Simulation summary

Compound  Symmetry  Case  Theory  Remark  Result
the (21-33) twin boundary in AlB2-type TiB2  -  -  RPBE  not checked against measurements  work of separation 2.76 J/m²
the gas-phase reaction AlEt2Cl + HF → AlEtFCl + C2H6  -  -  ωB97M-V//PBE0-D3(BJ) in PySCF  not checked against measurements; the reactants first form a complex; the barrier from the reactants' complex may be much higher  activation enthalpy at 298 K (one step, from separated reactants) -22.2 kJ/mol
coherent epitaxial Re layer on a one-monolayer-thick MoS2 sheet  -  3-monolayer film  r2SCAN+rVV10  -  work function 4.54 eV; shortest distance from the first layer to substrate S 2.36 Å; Bader charge per atom of the first layer 0.04 e; magnitude of the top layer's Hirshfeld spin moment per atom 0.00 μB; top layer's d-band centre relative to the Fermi level -0.69 eV
otherwise clean Si(001)-(2×1) with a Ge top layer  -  reaction SiH2Cl* → SiH2* + Cl* (decomposition of an adsorbed fragment; the group's Cl moves to a surface Ge atom that is three or more bonds from its site, and its Si atom bonds to a surface Ge atom that is two bonds from its site) at the two atoms of one dimer (Ge-SiH2Cl and Ge-Cl), surface cell area 2.36 nm²  transition-state theory on HSE06-D3(BJ)//r2SCAN+rVV10  r2SCAN+rVV10 missed its lab check on barriers; a state with two lone dangling bonds may have a lower, spin-polarized form  log10 of the rate constant of crossing the barrier in s⁻¹ (400 °C) 5.1; log10 of the rate constant of crossing the barrier in s⁻¹ (600 °C) 6.7; log10 of the rate constant of crossing the barrier in s⁻¹ (800 °C) 7.6; log10 of the rate constant of crossing the barrier in s⁻¹ (1000 °C) 8.3
Mo in place of one Si atom in the top plane of the Si-terminated ZrSi2(021) surface  -  axes c < a < b  RPBE on rescaled rev-vdW-DF2 geometries  the same calculation in rev-vdW-DF2 missed its lab check on pure metals  substitution energy (Mo taken from solid Mo, Si returned to solid Si) 2.58 eV; segregation energy (from the like site 5.6 Å deep, negative if this site is favored) 0.64 eV
amorphous InGaZnO_x (In/Ga/Zn molar ratio 3/1/2)  -  24 Zn atoms, quenched structure 6, no defects  LAK on r2SCAN geometries  such values missed their lab check; a learned potential made the glass  mean size of the quadrupole coupling C_Q of ⁶⁷Zn (over all) 18.4 MHz; mean size of the quadrupole coupling C_Q of ⁶⁷Zn (over the 15 bonded to 4 O) 20.9 MHz; mean size of the quadrupole coupling C_Q of ⁶⁷Zn (over the 7 bonded to 5 O) 13.9 MHz
a-Si3N4 slab terminated by NH2 (4.3 nm⁻²) and NH (4.3 nm⁻²)  -  HfCl4 adsorbed on a full inhibitor layer of benzoic acid (bound by PhCOOH + NH2* → C7H5O2* + NH3; 4.3 per nm²), 1.16 nm² surface unit cell  ωB97M-V//r2SCAN+rVV10  not checked against measurements; one patch of a glass that a learned potential made; the slab has a lower form  molecular adsorption energy (negative if bound) -0.49 eV
gadolinium-doped GaN, hexagonal BN-like polymorph with planarity enforced, 16.7% cation-site doping  -  ε_xx = ε_yy = +2% referred to the wurtzite phase's (0001) plane, one SQS realization, Ga40Gd8N48  r2SCAN+rVV10  -  effective coordination number of Ga 3.3; mean bond length of Ga 1.908 Å; effective coordination number of Gd 4.4; mean bond length of Gd 2.244 Å; effective coordination number of N 3.0; mean bond length of N 1.924 Å
aqueous cleavage of the Si-F bond of Si(OH)3-F by water (helped by NH4⁺)  -  3 additional explicit water molecules, 1 M etchant, associative mechanism  ωB97M-V/SMD//B3LYP-D4  this method missed its lab check  gas-phase electronic part of the Gibbs energy barrier at 25 °C 14.3 kJ/mol; continuum solvation part of the Gibbs energy barrier at 25 °C -8.7 kJ/mol; zero-point part of the Gibbs energy barrier at 25 °C 11.1 kJ/mol; thermal enthalpy part of the Gibbs energy barrier at 25 °C -6.8 kJ/mol; entropic (-TΔS) part of the Gibbs energy barrier at 25 °C 65.5 kJ/mol
gaseous SiPh(OMe)  -  name: methoxo(phenyl)silicon  ωB97M-V//ωB97X-D3(BJ)  -  ground-state spin multiplicity 1
LuRh  Pm-3m  r2SCAN structure  r2SCAN + spin-orbit coupling + Boltzmann transport with a constant relaxation time  the same calculation in r2SCAN missed its lab check on Hall coefficients for a constant mean free path; the mean Hall coefficient's sign depends on the scattering that is assumed  ordinary weak-field Hall coefficient at 295 K (negative if electron-like) 0.543 ×10⁻¹⁰ m³/C
amorphous InGaZnO4 with a low mass density of 5.53 g cm⁻³  -  O atom (bonded to 4 In at 2.16 to 2.41 Å), quenched structure 2, no defects  r2SCAN meta-GGA  such values missed their lab check; a learned potential made the glass  quadrupole coupling C_Q of ¹⁷O -1.76 MHz; field-gradient asymmetry η 0.22
2-atom Al cluster on Ru(0001), with a full layer of H in fcc hollows  -  -  r2SCAN+rVV10  this method missed its lab check; reactions weren't searched for, so a lower one may exist  energy of a form that breaks surface bonds, relative to the lowest intact form -0.24 eV
Pca2₁ HfO2 with 6.25% Ce on the cation sites  -  (111)-oriented film, ε = -2% (biaxial), one Hf30Ce2O64 special quasirandom structure, monodomain, x1 along the long cell axis, x3 along P referenced to fluorite  DFT-LDA  not checked against measurements  elastic constant C44 95 GPa; elastic constant C55 102 GPa; elastic constant C66 143 GPa
aqueous cleavage of the Ge-O bond of Ge(OH)3-OSiH3 (a cluster model of SiGe's oxide) by H2O2 (keeping its O-O bond)  -  3 additional explicit water molecules, 1 M etchant, associative mechanism  ωB97M-V/SMD//B3LYP-D4  this method missed its lab check  electronic energy of the reactant complex relative to the separated reactants -45.4 kJ/mol; electronic energy of the first transition state relative to the separated reactants (Ge-O forms and H transfer) -12.7 kJ/mol; electronic energy of the intermediate relative to the separated reactants (adduct) -21.5 kJ/mol; electronic energy of the second transition state relative to the separated reactants (Ge-O breaks and H transfer) 7.8 kJ/mol; electronic energy of the product complex relative to the separated reactants -24.1 kJ/mol
phosphosilicate glass (P/Si molar ratio 0.125, simulated as Si32P4O74)  -  one triplet O2 molecule, guest stationary in the most stable position of one cell, its centre 3.27 Å from the nearest atom of the empty glass, nearest guest–host pair O–O at 3.20 Å  r2SCAN+rVV10  the glass is a bond-switching model; the search can miss sites where the gas takes an electron or reacts  Bader charge of the molecule -0.01 e; share of the free molecule's spin that stays on it 1; bond length in the molecule 1.225 Å; largest displacement of an atom of the glass 0.01 Å; strain energy of the glass 0.00 eV
gaseous SnCl4(OMe2)  -  name: tetrachloro(dimethyl ether)tin  ωB97M-V//ωB97X-D3(BJ)  -  Cl 3p share of the orbital emptied by vertical ionization 99 %; root-mean-square radius of the orbital emptied by vertical ionization 1.9 Å
amorphous In-Ga-O with In:Ga = 1:5  -  O atom (bonded to 2 In and 2 Ga at 1.90 to 2.54 Å), quenched structure 1, no defects  HSE06 on r2SCAN geometries  such values missed their lab check; a learned potential made the glass  quadrupole coupling C_Q of ¹⁷O 4.12 MHz
OH-terminated α-Al2O3(0001) with a bridging OH density of 15.3 nm⁻²  -  ordered monolayer of the silanetriol C4H12O3Si (O-H* + R-Si(OH)3 → O-Si(OH)2R* + H2O, R = butyl), 5.11 molecules per square nanometre, with 1 in the computational cell  rev-vdW-DF2  this kind of calculation missed its lab check; such tilts were far too large; the silanes aren't cross-linked  tilt of the tails from the surface normal 8 degrees
gas-phase reaction GaCl3(NH2Me) → GaCl3 + MeNH2  -  -  a collision-limit estimate on r2SCAN-D4//PBE0-D3(BJ)  not checked against measurements  log10 of an upper bound on the high-pressure rate constant in s⁻¹ (200 °C) 1.7; log10 of an upper bound on the high-pressure rate constant in s⁻¹ (300 °C) 4.5; log10 of an upper bound on the high-pressure rate constant in s⁻¹ (400 °C) 6.5
reaction H2* → 2 H* on Si-terminated MnP-type RhSi(011) (axes b < a < c)  -  -  optB88-vdW//rev-vdW-DF2  not checked against measurements  reaction energy (each species adsorbed separately) -0.55 eV
solid C3H9B3Cl3N3 (SMILES CN1B(Cl)N(C)B(Cl)N(C)B1Cl)  -  molecular solid, space group: P-1, formula units per primitive cell: 4  rev-vdW-DF2  this method missed its lab check on differences between like compounds; this functional's sublimation energies depend on the pseudopotentials  static sublimation energy (no vibrations) 101.6 kJ/mol; sublimation enthalpy at 298 K 97.2 kJ/mol; energy to separate the crystal into unrelaxed molecules 102.7 kJ/mol; energy change of a free molecule on relaxing from its shape in the crystal -1.1 kJ/mol
formation of neutral [Y(OH)3(H2O)4] and H⁺ from the [Y(OH)2(H2O)5]⁺ cation in water  -  -  PBE0-D3(BJ)/SMD//B3LYP-D4 with 12 explicit outer waters  the same calculation in ωB97M-V/SMD missed its lab check; the method's mean absolute error on like measurements is 2.2 log units  pKa at 25 °C 9.1
monoclinic HfO2  P21/c  Zr on Hf's site, net spin 0 μB at charge 0 and 1 μB at charge -1  HSE06 hybrid DFT  the host also self-traps holes; such energies were too low in their lab check  vertical emission energy if radiative (hole capture at charge -1) 4.70 eV